Computed values

ZnNiTe2 (space group P-3m1), (10-10) surface, 3.7 Å film by PBEsol → mean nearest-neighbour distance 2.588 Å, film thickness measured between the outermost atomic centers 2.521 Å, minimum distance between any two atoms 2.583 Å